c-BN, Na interstitial defect (Na$_{\mathrm{i}}$) by HSE06 (remark: this charge state isn't settled) => nearest-neighbor Na-B distance (charge state -1) 1.80 Å
cubic BAs (F-43m), Na-on-B substitution (Na$_{\mathrm{B}}$) by r²SCAN => nearest-neighbor Na-B distance (charge state -1) 2.33 Å, displacement of Na from the lattice site in charge state -1 1.66 Å, nearest-neighbor Na-B distance (charge state -2) 2.30 Å, displacement of Na from the lattice site in charge state -2 1.73 Å